{"compound": "4H-SiC", "system": "Cd(Si), polytype 4H, site Si_h, q = -2, N_def = 1E20 cm^-3, carrier scattering excluded", "method": "PBEsol (partly with r2SCAN force constants) + T-matrix and Boltzmann transport", "remark": "the same calculation in r2SCAN missed its lab check on dopants that give free carriers; the defect's scattering is probably a little low; from a small supercell, whose images affect the defect strongly", "300 K lattice thermal conductivity k⊥c [W/mK]": 159, "c-axis lattice thermal conductivity κL at 300 K [W/mK]": 139}